Computed values

crystal	symmetry	system	method	remark	result
tetragonal intermetallic PdCuAl$_{2}$	P4/mmm	cobalt-on-copper substitution ($\mathrm{Co_{Cu}}$), substitution level 1/8	PET-OMat-S (machine-learned potential)	-	substitution energy -0.69 eV
tetragonal barium indium germanide (BaIn$_{4}$Ge$_{2}$)	P4$_{2}$/mnm	-	PBEsol	without LO-TO splitting	highest zone-center phonon frequency 156 cm-1